Calculations on tetragonal Ga2BiSb (P-4m2, no. 115) (P-4m2 ordered phase, 17% dissimilar pairs) with r2SCAN meta-GGA yield a formation energy per atom of -0.1 eV/atom.
Calculations on triclinic Nb3VAu2 (P-1, no. 2) with DFT (PBEsol) yield a formation energy per atom of -0.1 eV/atom.